Computed values

DFT-LDA gives Cd$_{2}$HfZrO$_{6}$ in #146 an effective mass of electrons of 0.39 m0.